Simulation summary

r2SCAN predicts that an In atom (bonded to 6 O; 2.56 Å from the defect) at interstitial H (charge -1; as a hydroxyl; nearest metals Ga at 2.2 Å, In at 2.6 Å, Ga at 2.8 Å, Ga at 2.8 Å and Ga at 3.1 Å) in amorphous In-Ga-O with In:Ga = 1:5 (remark: such values missed their lab check, which had only other elements; a learned potential made the glass; metals trap two of the electrons, and in HSE06 such forms are almost never as stable as charge +1; includes a lasting rearrangement of the glass; the sign means little, as η is near 1) has a ¹¹⁵In nuclear quadrupole coupling constant (C_Q) of -112 MHz and an EFG asymmetry parameter η of 0.99.